Compound; System; Method; Remark; Result
a-In–Ga–Zn–O with cation ratio In:Ga:Zn = 4:1:1; "O atom (bonded to 3 In; 3.35 Å from the defect) at an O vacancy with one H 4.1 Å away (charge -1; as H on metal; the missing O was bonded to 3 In and 1 Ga; the metals nearest to the vacant site are In at 1.6 Å, In at 1.7 Å, In at 2.5 Å, In at 3.3 Å and In at 3.4 Å)"; HSE06 on r2SCAN geometries; "such values missed their lab check; a learned potential made the glass; it may ionize in a larger cell; metals trap two of the electrons, and in HSE06 such forms are almost never as stable as charge +1"; ¹⁷O quadrupole coupling C_Q (eQV_zz/h) 5.56 MHz
a-GaZnO (Ga:Zn = 2:1); "O atom (bonded to 1 Ga and 3 Zn; 3.26 Å from the defect) at interstitial H (charge -1; as a hydroxyl; nearest metals Ga at 2.4 Å, Zn at 2.5 Å, Ga at 2.7 Å, Zn at 2.8 Å and Ga at 2.9 Å)"; r2SCAN; "such values missed their lab check; a learned potential made the glass; metals trap two of the electrons; includes a lasting rearrangement of the glass; the sign means little, as η is near 1"; "¹⁷O quadrupole coupling C_Q (eQV_zz/h) -2.06 MHz; electric-field-gradient (EFG) asymmetry η 0.95"
amorphous In-Ga-Zn oxide (In:Ga:Zn = 10:1:1); O atom (bonded to 2 In and 1 Ga at 1.83 to 2.19 Å), defect-free, quenched sample 7; r2SCAN with semicore states; "such values missed their lab check; a learned potential made the glass"; ¹⁷O quadrupole coupling C_Q (eQV_zz/h) 5.13 MHz
a-InGaO (In:Ga = 3:1); "O atom (bonded to 4 In; 3.72 Å from the defect) at interstitial H (charge +1; as a hydroxyl; nearest metals In at 2.4 Å, In at 2.6 Å, Ga at 2.8 Å, In at 2.8 Å and In at 3.0 Å)"; HSE06 on r2SCAN geometries; "such values missed their lab check; a learned potential made the glass; includes a lasting rearrangement of the glass; the sign means little, as η is near 1"; ¹⁷O quadrupole coupling C_Q (eQV_zz/h) 1.90 MHz
amorphous In-Zn oxide (In:Zn = 1:5); "O atom (bonded to 5 Zn; 3.63 Å from the defect) at interstitial H (charge +1; as a hydroxyl; nearest metals Zn at 2.3 Å, Zn at 2.4 Å, Zn at 2.6 Å, Zn at 2.7 Å and Zn at 2.8 Å)"; HSE06 on r2SCAN geometries; "such values missed their lab check; a learned potential made the glass; includes a lasting rearrangement of the glass"; ¹⁷O quadrupole coupling C_Q (eQV_zz/h) 2.12 MHz
a-InGaO (In:Ga = 1:2); O atom (bonded to 3 In and 1 Ga at 1.99 to 2.16 Å), pristine structure from quench run 6; r2SCAN with semicore states; "such values missed their lab check; a learned potential made the glass"; ¹⁷O quadrupole coupling C_Q (eQV_zz/h) 2.73 MHz
a-In–Ga–Zn–O with cation ratio In:Ga:Zn = 2:3:1; "O atom (bonded to 2 In and 1 Ga; to 3 In without the defect; 2.18 Å from the defect) at an O vacancy (charge +2; the missing O was bonded to 1 In, 1 Ga and 1 Zn; nearest metals Zn at 1.7 Å, Ga at 1.9 Å, In at 2.3 Å, Ga at 3.5 Å and Ga at 3.8 Å)"; r2SCAN; "such values missed their lab check; a learned potential made the glass"; "¹⁷O quadrupole coupling C_Q (eQV_zz/h) 3.97 MHz; electric-field-gradient (EFG) asymmetry η 0.27"
a-In–Ga–Zn–O with cation ratio In:Ga:Zn = 3:2:1; "O atom (neighbours Ga at 1.86 Å (which has 5 O), Zn at 1.88 Å (3 O), In at 2.05 Å (5 O); 3.65 Å from the defect) at an O vacancy holding one H (charge +1; as H on metal; the missing O was bonded to 1 Ga and 3 Zn; nearest metals Ga at 1.8 Å, Zn at 2.1 Å, Zn at 2.4 Å, Zn at 2.5 Å and In at 3.2 Å)"; HSE06 on r2SCAN geometries; "such values missed their lab check; a learned potential made the glass"; "¹⁷O quadrupole coupling C_Q (eQV_zz/h) 5.34 MHz; electric-field-gradient (EFG) asymmetry η 0.41"
amorphous Ga-Zn oxide (Ga:Zn = 1:2); "O atom (bonded to 1 Ga and 2 Zn; 2.54 Å from the defect) at an O vacancy (charge +2; the missing O was bonded to 1 Ga and 3 Zn; nearest metals Ga at 1.8 Å, Zn at 2.2 Å, Zn at 2.3 Å, Zn at 2.3 Å and Zn at 3.1 Å)"; r2SCAN; "such values missed their lab check; a learned potential made the glass"; "¹⁷O quadrupole coupling C_Q (eQV_zz/h) 4.59 MHz; electric-field-gradient (EFG) asymmetry η 0.52"
a-In–Ga–Zn–O with cation ratio In:Ga:Zn = 2:1:3; "O atom (bonded to 1 In and 3 Zn; 3.22 Å from the defect) at interstitial H (charge -1; as H on metal; nearest metals Zn at 1.7 Å, Zn at 1.7 Å, Zn at 2.6 Å, Zn at 2.7 Å and Zn at 3.0 Å)"; LAK on r2SCAN geometries; "such values missed their lab check; a learned potential made the glass; usually not the lowest form at this charge; includes a lasting rearrangement of the glass"; ¹⁷O quadrupole coupling C_Q (eQV_zz/h) -1.22 MHz
a-GaZnO (Ga:Zn = 1:1); "O atom (neighbours Ga at 1.81 Å (which has 4 O), Zn at 1.89 Å (4 O), Ga at 1.90 Å (3 O); 2.96 Å from the defect) at an O vacancy (charge 0; the missing O was bonded to 1 Ga and 2 Zn; nearest metals Ga at 1.5 Å, Zn at 1.8 Å, Zn at 2.1 Å, Ga at 2.8 Å and Ga at 3.3 Å)"; HSE06 on r2SCAN geometries; "such values missed their lab check; a learned potential made the glass"; "¹⁷O quadrupole coupling C_Q (eQV_zz/h) 5.52 MHz; electric-field-gradient (EFG) asymmetry η 0.52"
a-InGaO (In:Ga = 2:1); "O atom (bonded to 2 In and 1 Ga; 2.57 Å from the defect) at interstitial H (charge -1; as H on metal; nearest metals In at 1.9 Å, In at 1.9 Å, Ga at 2.6 Å, In at 3.2 Å and Ga at 3.3 Å)"; HSE06 on r2SCAN geometries; "such values missed their lab check; a learned potential made the glass; usually not the lowest form at this charge; includes a lasting rearrangement of the glass"; ¹⁷O quadrupole coupling C_Q (eQV_zz/h) 5.45 MHz